Simulation summary

Compound, System, Method, Remark, Energy of the heaped or upright form less the flat-lying form [eV]
2-atom Ir cluster on the TiN(111) surface terminated with a monolayer of NH substituting for the next N layer, prior to any reaction with the substrate, RPBE, the same calculation in r2SCAN+rVV10 missed its lab check; a lower flat form between the capping groups may have been missed; rests on an intact structure that is metastable against reacting with the surface; an idealized termination, -1.26